rev-vdW-DF2 gives the reaction Al(N(CH3)2)3Cl* → Al(N(CH3)2)3* + Cl* on Al/Ru-terminated RuAl(110) a Al-Cl distance in the transition state (breaking bond) of 2.57 Å, a magnitude of the transition state's imaginary frequency (rigid slab) of 53 cm-1, a net Bader charge on the adsorbate in the transition state of -0.49 e and a zero-point correction to the forward barrier of -0.01 eV. rev-vdW-DF2 gives the reaction Al(iPr-amd)Cl2* → Al(iPr-amd)Cl* + Cl* on Al/Cu-terminated θ-CuAl2(101) (iPr-amd: N,N'-diisopropylacetamidinate) a Al-Cl distance in the transition state (breaking bond) of 3.15 Å, a magnitude of the transition state's imaginary frequency (rigid slab) of 8 cm-1, a net Bader charge on the adsorbate in the transition state of -0.55 e and a zero-point correction to the forward barrier of -0.02 eV.